Simulation summary

compound & symmetry & case & functional & remark & surface energy [J/m²] \\
\hline
(110) L21 YCu$_2$In surface & - & 6.9-Å-thick slab & hybrid DFT (HSE06) & doubtful: it includes the strain energy of another functional's geometry & 1.29 \\
(100) PbTi$_2$O$_5$ surface & Pmmn, No. 59 & 9.3-Å-thick slab & DFT (PBEsol) & - & 0.78 \\
HfPtSi2 & Pmn21 & (010) surface, 5.7 Å film & DFT (r2SCAN) & - & 1.49 \\
(11$\bar{2}$0) SrLaZn$_2$Si$_2$ surface & P$\bar{3}$m1, No. 164 & 8.4-Å-thick slab & hybrid DFT (HSE06) & doubtful: it includes the strain energy of another functional's geometry & 1.19 \\